vdW-DF3-opt2 gives the (11-20) surface of HfAgZn (P-6m2) (11.3 Å film) a mean density of states in a window of roughly ±0.2 eV centred on E$_F$ of 0.858 states/eV per atom. r²SCAN+rVV10 gives the (010) surface of Ni5Si2 (Cccm) (11.0 Å film) a mean density of states in a window of roughly ±0.2 eV centred on E$_F$ of 0.657 states/eV per atom.